Simulation summary

r2SCAN gives CuBSeS (I212121) a high-frequency dielectric constant ε∞ (r2SCAN) of 8.35.